formula, space group, method, formation energy [eV per atom]
NO₂F₆Cl, "Cm, monoclinic", r2SCAN+rVV10, -0.64